Q: What does PBE0-D3(BJ) on r2SCAN+rVV10 geometries give for the reaction Ge-Se + HBr → Ge-Br + H-Se of one molecule with one Ge-Se bond in amorphous GeSe2 (at one 2.44 Å bond picked for a low product, with the attacked Ge bonded to 2 Se, and the leaving Se to 2 Ge at an angle of 94° to the bond) (remark: a learned potential made the glass)?
A: The calculated E_g(Γ) before the molecule arrives is 2.39 eV, the calculated Γ–Γ gap of the periodic cell at the reactant-complex geometry is 2.40 eV and the calculated supercell band gap at Γ in the product state is 2.52 eV.

Q: What does PBE0-D3(BJ) on r2SCAN+rVV10 geometries give for the reaction Sr-O + HCl → Sr-Cl + H-O of one molecule with one Sr-O bond in amorphous SrTiO3 (at one 2.66 Å bond picked for a low transition state, with the attacked Sr bonded to 7 O, and the leaving O to 1 Ti and 3 Sr at angles of 81°, 107° and 136° to the bond) (remark: a learned potential made the glass; the molecule falls apart with no barrier)?
A: The calculated supercell band gap at Γ in the product state is 5.27 eV.

Task: estimate the PBE0-D3(BJ) on r2SCAN+rVV10 geometries result for the reaction In-O + H2 → In-H + H-O of one molecule with one In-O bond in amorphous-phase InGaZnO4 (at one 2.26 Å bond picked as typical, with the attacked In bonded to 6 O, and the leaving O to 2 Zn and 2 In at angles of 90°, 99° and 132° to the bond) (remark: a learned potential made the glass).
Answer: calculated E_g(Γ) before the molecule arrives 3.42 eV and calculated Γ–Γ gap of the periodic cell at the reactant-complex geometry 3.50 eV

Q: What does r2SCAN+rVV10 give for the reaction Ta-N + HCl → Ta-Cl + H-N of one molecule with one Ta-N bond in amorphous-phase Ta3N5 (at one 2.12 Å bond picked as typical, with the attacked Ta bonded to 6 N, and the leaving N to 4 Ta at angles of 88°, 99° and 171° to the bond) (remark: a learned potential made the glass; the molecule splits at another bond first; the attacked bond doesn't fully break)?
A: The calculated supercell band gap at Γ in the product state is 1.55 eV.